Simulation summary

At the RPBE ΔSCF on r2SCAN+rVV10 geometries level, a surface Cu atom (bonded to 8 Cu, and to Si of the adsorbate; 0.1 Å above the adsorbate-free surface's top heavy atom; one of 2 alike) beside the adsorbed product of the step SiMe3(NMe2) → SiMe3* + NMe2* on adsorbate-free Cu(100) (surface concentration Γ = 0.99 nm⁻²) (remark: its lab check passed, but had no case like this; the product may have lower forms) shows a Cu 2p3/2 binding energy (referenced to the Fermi level, calibrated to one measured line) of 932.69 eV and a Cu 2p3/2 CLS relative to the substrate component of -0.12 eV.